First-principles data

InSnBi(112̄0) surface (space group P3m1), t_film = 3.4 Å | TM | vacuum work function 4.08 eV
Mn3Fe4 (space group I4/mmm), (101) surface, 8.2 Å film | r2SCAN (remark: doubtful: the cells may differ in a second way, such as a distortion that only some of them made, so their differences needn't come from the stated change) | vacuum work function 3.80 eV
Co₄AgSe₈(001) surface (space group F4̄3m), t_film = 10.0 Å | HSE12 | vacuum work function 5.90 eV
MgOsO₄, slab cut parallel to the (010) plane, thickness ≈ 13 Å, indexed as {110} in the underlying tetragonal cell, Se substituted for the outermost O | HSE06 (remark: doubtful) | vacuum work function 5.60 eV
V₇Co(100) surface (space group I4/mmm), t_film = 6.2 Å | PBEsol | vacuum work function 4.80 eV
Ba₂AgSi, slab cut parallel to the (112̄0) plane, approximately 9 Å thick, indexed in the ordered unit cell, with Au on the outermost Ag sites | WC | vacuum work function 2.50 eV
Rh₂Ge(100) surface (space group Pnma), t_film = 5.4 Å | r2SCAN+SOC | vacuum work function 4.78 eV
Ir₂Co, slab cut parallel to the (110) plane, ~9 Å thick ({100} of the parent cubic lattice), outermost Co replaced by Fe | r2SCAN (remark: doubtful) | vacuum work function 5.27 eV
Pt₃Ni₇(110) surface (space group Pmm2), t_film = 8.4 Å | r2SCAN | vacuum work function 5.02 eV
AgCu₂Al(110) surface (space group P4mm), t_film = 4.3 Å | LDA | vacuum work function 4.88 eV
YRhPO(101) surface (space group P4/nmm), t_film = 10.5 Å | r2SCAN | vacuum work function 4.44 eV
Tb2O3 (space group P-3m1), (0001) surface, 17.3 Å film | r2SCAN (remark: doubtful: the cell isn't fully relaxed) | vacuum work function 3.53 eV [experiment: Tb2O3 (Ia-3): work function = 2.1 eV (apparent, from Richardson plot, thermionic emission)]